Crystal & Space group & System & Method & Remark & Result \\
\hline
amorphous-phase TiO$_2$ & - & reaction Ti-O + HCl → Ti-Cl + H-O of one molecule with one Ti-O bond, attack at the Ti of one TiO6 unit, 2.02 Å bond taken as typical, leaving O shared by 3 Ti at 101° and 138° to this bond & r2SCAN+rVV10 & this method missed its lab check on reaction energies; a learned potential made the glass; other bonds change too; the search is unsure in glasses with a metal; the molecule splits at another bond first; the attacked bond doesn't fully break & Gibbs free energy of reaction at 25 °C with each gas at 1 bar 1.67 eV; Gibbs free energy of reaction at 400 °C with each gas at 1 bar 2.28 eV; Gibbs free energy of reaction at 900 °C with each gas at 1 bar 3.09 eV \\
vanadium disilicide (VSi$_2$) & P6$_2$22, no. 180 & F bound to the V vacancy & PBEsol on rescaled r2SCAN geometries & not checked against measurements & log10 of the vacancy concentration per host atom required to trap 50% of the F at 100 °C -38.2; log10 of the vacancy concentration per host atom required to trap 50% of the F at 400 °C -21.6; log10 of the vacancy concentration per host atom required to trap 50% of the F at 800 °C -13.9 \\
an O vacancy with added S near the interface of amorphous Al2O3 on amorphous InGaZnO4 & - & 0.7 Å into the amorphous InGaZnO4 from interface 2 & hybrid DFT (HSE06) & one site in one model; a lower structure may be missing; the passivant doesn't stay bonded at the defect; includes a wider rearrangement of the stack; an unsure charge correction; its depth differs with its charge; not checked against measurements & reaction energy for defect passivation referenced to orthorhombic S$_8$ (negative for exothermic), Fermi level at gap centre of amorphous InGaZnO$_4$ -4.44 eV; passivation energy, H$_2$S in and H$_2$ out, exothermic < 0, Fermi level at amorphous InGaZnO$_4$ mid-gap -4.01 eV \\
wurtzite AlN & P63mc & S on N's site next to a vacancy of N, charge +1, spin 1/2, about C1 symmetry, nucleus: Al with 2 N at 1.87 to 1.88 Å and 1 S at 2.27 Å, with the most spin & PBEsol on HSE06 geometries & the isotropic part lacks core polarization & a$_{iso}$(²⁷Al) 282 MHz; ²⁷Al dipolar hyperfine coupling b (A$_∥$ = a$_{iso}$ + 2b) 19.7 MHz \\